[rev-vdW-DF2] reaction Rh(hfac)(CO)2* + O* → Rh(CF3C(O)CC(CF3)O)(CO)2* + OH* on Rh(211) precovered with 5.6 O per nm², 1.78 nm² cell, hfac: hexafluoroacetylacetonate (remark: this method missed its lab check on clean surfaces' barriers; it binds differently on the clean surface; the clean surface's cell may differ in width): ΔETS relative to the clean surface (gas-phase reference for both) = 2.52 eV